Ba₃SbO₆ (#14) by DFT (r2SCAN) → 11 component of the elastic stiffness tensor in Voigt notation 133 GPa, 12 component of the elastic stiffness tensor in Voigt notation 89.5 GPa, 13 component of the elastic stiffness tensor in Voigt notation 67.2 GPa, 22 component of the elastic stiffness tensor in Voigt notation 127 GPa, 23 component of the elastic stiffness tensor in Voigt notation 55.9 GPa, 33 component of the elastic stiffness tensor in Voigt notation 145 GPa
Mn₄(C₂O₄)(PO₄)₂·2H₂O (#14) by r²SCAN+U+rVV10 → 11 component of the elastic stiffness tensor in Voigt notation 96.5 GPa, 12 component of the elastic stiffness tensor in Voigt notation 35.7 GPa, 13 component of the elastic stiffness tensor in Voigt notation 54.6 GPa, 22 component of the elastic stiffness tensor in Voigt notation 124 GPa, 23 component of the elastic stiffness tensor in Voigt notation 50.0 GPa, 33 component of the elastic stiffness tensor in Voigt notation 115 GPa
Ti₄Cu₃Zn₂ intermetallic (#12) by DFT (r2SCAN) → 11 component of the elastic stiffness tensor in Voigt notation 218 GPa, 12 component of the elastic stiffness tensor in Voigt notation 85.7 GPa, 13 component of the elastic stiffness tensor in Voigt notation 76.1 GPa, 22 component of the elastic stiffness tensor in Voigt notation 169 GPa, 23 component of the elastic stiffness tensor in Voigt notation 112 GPa, 33 component of the elastic stiffness tensor in Voigt notation 189 GPa
G-phase Nb₆Fe₁₆Si₇ (#225) by DFT (r2SCAN) → 11 component of the elastic stiffness tensor in Voigt notation 284 GPa, 12 component of the elastic stiffness tensor in Voigt notation 129 GPa, 44 component of the elastic stiffness tensor in Voigt notation 94.8 GPa
yttrium bismuth selenide Y₅Bi₄Se (#87) by r²SCAN+rVV10 → 11 component of the elastic stiffness tensor in Voigt notation 141 GPa, 12 component of the elastic stiffness tensor in Voigt notation 34.1 GPa, 13 component of the elastic stiffness tensor in Voigt notation 18.0 GPa, 33 component of the elastic stiffness tensor in Voigt notation 156 GPa, 44 component of the elastic stiffness tensor in Voigt notation 26.7 GPa, 66 component of the elastic stiffness tensor in Voigt notation 41.8 GPa
TiW₃ intermetallic (#71) by DFT (r2SCAN) → 44 component of the elastic stiffness tensor in Voigt notation 113 GPa, 55 component of the elastic stiffness tensor in Voigt notation 96.0 GPa, 66 component of the elastic stiffness tensor in Voigt notation 83.2 GPa
Y2Au3Zn4Al (P-4m2) by DFT (r2SCAN) → 11 component of the elastic stiffness tensor in Voigt notation 105 GPa, 12 component of the elastic stiffness tensor in Voigt notation 93.6 GPa, 13 component of the elastic stiffness tensor in Voigt notation 96.4 GPa, 33 component of the elastic stiffness tensor in Voigt notation 145 GPa, 44 component of the elastic stiffness tensor in Voigt notation 38.6 GPa, 66 component of the elastic stiffness tensor in Voigt notation 41.4 GPa
GeO₂ (#40) by DFT (r2SCAN) → 11 component of the elastic stiffness tensor in Voigt notation 87.1 GPa, 12 component of the elastic stiffness tensor in Voigt notation 21.9 GPa, 13 component of the elastic stiffness tensor in Voigt notation 8.1 GPa, 22 component of the elastic stiffness tensor in Voigt notation 55.6 GPa, 23 component of the elastic stiffness tensor in Voigt notation 14.3 GPa, 33 component of the elastic stiffness tensor in Voigt notation 52.3 GPa
SrMg₄Pt₂ intermetallic (#136) by DFT (r2SCAN) → 11 component of the elastic stiffness tensor in Voigt notation 89.7 GPa, 12 component of the elastic stiffness tensor in Voigt notation 44.7 GPa, 13 component of the elastic stiffness tensor in Voigt notation 53.1 GPa, 33 component of the elastic stiffness tensor in Voigt notation 106 GPa, 44 component of the elastic stiffness tensor in Voigt notation 34.5 GPa, 66 component of the elastic stiffness tensor in Voigt notation 25.2 GPa
SrHgSn intermetallic (#186) by DFT (r2SCAN) → 11 component of the elastic stiffness tensor in Voigt notation 90.6 GPa, 12 component of the elastic stiffness tensor in Voigt notation 35.3 GPa, 13 component of the elastic stiffness tensor in Voigt notation 29.5 GPa, 33 component of the elastic stiffness tensor in Voigt notation 29.4 GPa, 44 component of the elastic stiffness tensor in Voigt notation 34.6 GPa
scandium ruthenium germanide Sc₄Ru₇Ge₆ (#229) by DFT (r2SCAN) → 11 component of the elastic stiffness tensor in Voigt notation 288 GPa, 12 component of the elastic stiffness tensor in Voigt notation 118 GPa, 44 component of the elastic stiffness tensor in Voigt notation 83.8 GPa
La₃Ga₂ intermetallic (#15) by DFT (r2SCAN) → 46 component of the elastic stiffness tensor in Voigt notation 4.3 GPa
HfTeO₅ (#15) by DFT (r2SCAN) → 46 component of the elastic stiffness tensor in Voigt notation -19.9 GPa
Ca4EuO(BO3)3 (Cm) by DFT (r2SCAN) → 11 component of the elastic stiffness tensor in Voigt notation 168 GPa, 12 component of the elastic stiffness tensor in Voigt notation 67.6 GPa, 13 component of the elastic stiffness tensor in Voigt notation 83.0 GPa, 22 component of the elastic stiffness tensor in Voigt notation 171 GPa, 23 component of the elastic stiffness tensor in Voigt notation 67.6 GPa, 33 component of the elastic stiffness tensor in Voigt notation 166 GPa
tantalum niobium phosphide TaNbP₂ (#44) by DFT (r2SCAN) → 11 component of the elastic stiffness tensor in Voigt notation 362 GPa, 12 component of the elastic stiffness tensor in Voigt notation 157 GPa, 13 component of the elastic stiffness tensor in Voigt notation 131 GPa, 22 component of the elastic stiffness tensor in Voigt notation 365 GPa, 23 component of the elastic stiffness tensor in Voigt notation 130 GPa, 33 component of the elastic stiffness tensor in Voigt notation 296 GPa
RbFe(HPO₃)₂ (#186) by r²SCAN+U → 11 component of the elastic stiffness tensor in Voigt notation 170 GPa, 12 component of the elastic stiffness tensor in Voigt notation 58.7 GPa, 13 component of the elastic stiffness tensor in Voigt notation 21.7 GPa, 33 component of the elastic stiffness tensor in Voigt notation 40.3 GPa, 44 component of the elastic stiffness tensor in Voigt notation 14.1 GPa
AgGaGeSe₄ (#82) by r²SCAN+rVV10 → 16 component of the elastic stiffness tensor in Voigt notation 0.0 GPa
Sc₆Ru₅ intermetallic (#71) by DFT (r2SCAN) → 11 component of the elastic stiffness tensor in Voigt notation 188 GPa, 12 component of the elastic stiffness tensor in Voigt notation 67.8 GPa, 13 component of the elastic stiffness tensor in Voigt notation 127 GPa, 22 component of the elastic stiffness tensor in Voigt notation 221 GPa, 23 component of the elastic stiffness tensor in Voigt notation 65.8 GPa, 33 component of the elastic stiffness tensor in Voigt notation 174 GPa
Ba2AgO4 (I4/mmm) by DFT (r2SCAN) → 11 component of the elastic stiffness tensor in Voigt notation 189 GPa, 12 component of the elastic stiffness tensor in Voigt notation 56.1 GPa, 13 component of the elastic stiffness tensor in Voigt notation 56.9 GPa, 33 component of the elastic stiffness tensor in Voigt notation 190 GPa, 44 component of the elastic stiffness tensor in Voigt notation 38.0 GPa, 66 component of the elastic stiffness tensor in Voigt notation 45.5 GPa
Sr₂SmCu₂GaO₇ (#46) by DFT (r2SCAN) → 11 component of the elastic stiffness tensor in Voigt notation 188 GPa, 12 component of the elastic stiffness tensor in Voigt notation 79.1 GPa, 13 component of the elastic stiffness tensor in Voigt notation 73.1 GPa, 22 component of the elastic stiffness tensor in Voigt notation 231 GPa, 23 component of the elastic stiffness tensor in Voigt notation 86.3 GPa, 33 component of the elastic stiffness tensor in Voigt notation 255 GPa
Y₃Au₂In intermetallic (#123) by DFT (r2SCAN) → 11 component of the elastic stiffness tensor in Voigt notation 120 GPa, 12 component of the elastic stiffness tensor in Voigt notation 58.5 GPa, 13 component of the elastic stiffness tensor in Voigt notation 66.2 GPa, 33 component of the elastic stiffness tensor in Voigt notation 109 GPa, 44 component of the elastic stiffness tensor in Voigt notation 39.9 GPa, 66 component of the elastic stiffness tensor in Voigt notation 41.0 GPa
Mo5Mn5Si6 (Amm2) by DFT (r2SCAN) → 11 component of the elastic stiffness tensor in Voigt notation 384 GPa, 12 component of the elastic stiffness tensor in Voigt notation 76.4 GPa, 13 component of the elastic stiffness tensor in Voigt notation 80.3 GPa, 22 component of the elastic stiffness tensor in Voigt notation 335 GPa, 23 component of the elastic stiffness tensor in Voigt notation 126 GPa, 33 component of the elastic stiffness tensor in Voigt notation 402 GPa
PbSiF₆ (#166) by DFT (r2SCAN) → 11 component of the elastic stiffness tensor in Voigt notation 105 GPa, 12 component of the elastic stiffness tensor in Voigt notation 57.8 GPa, 13 component of the elastic stiffness tensor in Voigt notation 46.6 GPa, 33 component of the elastic stiffness tensor in Voigt notation 156 GPa, 44 component of the elastic stiffness tensor in Voigt notation 24.0 GPa, 14 component of the elastic stiffness tensor in Voigt notation 5.7 GPa
Ba₂(O₂)F₆ (#2) by DFT (r2SCAN) → 44 component of the elastic stiffness tensor in Voigt notation 16.6 GPa, 55 component of the elastic stiffness tensor in Voigt notation 7.7 GPa, 66 component of the elastic stiffness tensor in Voigt notation 16.0 GPa, 14 component of the elastic stiffness tensor in Voigt notation -3.1 GPa, 15 component of the elastic stiffness tensor in Voigt notation -0.6 GPa, 16 component of the elastic stiffness tensor in Voigt notation 1.3 GPa